Simulation summary

| formula | symmetry | case | theory | lowest optical phonon at the zone centre (negative if imaginary) [cm⁻¹] |
|---|---|---|---|---|
| Ba2IrO4 | No. 139 | ε_[110] = -0.5%, uniaxial | MACE-MPA-0 (machine-learned potential) | 80.14 |
| PtTe | No. 166 | - | HSE06+D3(BJ) | 98.84 |
| Sb4S3SeTe2 | R3m | +1.8% shear strain between [11-20] and [1-100] | rVV10 | 12.58 |
| TaV3C2N2 | No. 156 | - | PET-OMAD-S (machine-learned potential) | 121.7 |